Calculated properties

- RbKNaSb [F-43m]: PBEsol lowest ω_opt(Γ) (< 0 if imaginary) 64.55 1/cm
- VPd3 [P63/mmc]: PBEsol lowest ω_opt(Γ) (< 0 if imaginary) 68.91 1/cm
- CaRh2Al2 [P4/nmm]: PBEsol lowest ω_opt(Γ) (< 0 if imaginary) 59.06 1/cm
- Ga2SSe2 [Cm]: PBEsol lowest ω_opt(Γ) (< 0 if imaginary) 42.46 1/cm
- Ta5W4Zn [P4/mmm]: SevenNet-l3i5 (machine-learned potential) lowest ω_opt(Γ) (< 0 if imaginary) 44.88 1/cm
- Ti3V2N4 [C2/m]: PBEsol lowest ω_opt(Γ) (< 0 if imaginary) 191.0 1/cm
- Ti5Ru4Zn [P4/mmm]: PET-OMat-S (machine-learned potential) lowest ω_opt(Γ) (< 0 if imaginary) 68.94 1/cm
- Hf3Cu [P4/mmm]: PBEsol lowest ω_opt(Γ) (< 0 if imaginary) 80.11 1/cm
- ScZr2Zn5 [I4/mmm]: PBEsol lowest ω_opt(Γ) (< 0 if imaginary) 89.08 1/cm
- Cd5S4Se [R-3m]: MACE-MPA-0 (machine-learned potential) lowest ω_opt(Γ) (< 0 if imaginary) 40.38 1/cm
- ZrBrCl [P21/m]: rVV10 lowest ω_opt(Γ) (< 0 if imaginary) 103.9 1/cm
- Hf5VRu4 [P4/mmm]: PET-OMat-S (machine-learned potential) (remark: not the ground state) lowest ω_opt(Γ) (< 0 if imaginary) 45.19 1/cm